* polar orthorhombic (Pca21) ZrO2 with Ge on 6.25% of the cation sites, clamped to the polar phase's (001) plane at +1% biaxial strain, in its own lowest orientation, one quasi-random Zr30Ge2O64 cell: r2SCAN+rVV10 effective number of nearest neighbors of Ge 5.5, average bond length of Ge 1.916 Å, effective number of nearest neighbors of Zr 6.4, average bond length of Zr 2.136 Å, effective number of nearest neighbors of O 3.2, average bond length of O 2.116 Å
* antipolar orthorhombic Pbca Hf0.5Zr0.5O2 with a germanium cation fraction of 6.25%, clamped to the polar phase's (111) plane at -1% biaxial strain, in its own lowest orientation, one quasi-random Hf15Zr15Ge2O64 cell: r2SCAN+rVV10 effective number of nearest neighbors of Ge 5.8, average bond length of Ge 1.945 Å, effective number of nearest neighbors of Hf 6.8, average bond length of Hf 2.130 Å, effective number of nearest neighbors of Zr 6.8, average bond length of Zr 2.143 Å